Simulation summary

At the LDA level, KLaTi2O6 (P4/mmm) (remark: doubtful: it includes the strain energy of another functional's geometry) shows a formation energy of -3.43 eV per atom.
According to PBEsol, a nanosheet of YCl₃ has a formation energy of -2.34 eV per atom.
According to MACE-MPA-0 (machine-learned potential), Nb₂MoCN₂ (P-6m2) has a formation energy of -0.55 eV per atom.
According to LDA, MnCo6 (Cmcm) (remark: doubtful: it includes the strain energy of another functional's geometry) has a formation energy of 0.22 eV per atom.